Si(100)-(2×1), with one H on each dimer atom, reaction Si-H* + NiCp2 → Si-Ni(C5H5)* + CpH (ligand exchange on a hydrogen-ended surface), 1.18 nm² cell by RPBE//r²SCAN+rVV10 (remark: not checked against measurements) => adsorption energy prior to reaction, negative for binding 0.36 eV, ΔE_rxn from the separated reactants to the separated products 0.21 eV, E(adsorbed products) − E(separated reactants), before desorption 1.04 eV